Calculated properties

Formula & Space group & Method & Remark & Formation energy per atom [eV per atom] \\
\hline
rhombohedral As2 Co1 Cu1 Si2 & R3m & AM05 & doubtful: it includes the strain energy of another functional's geometry & 0.0 \\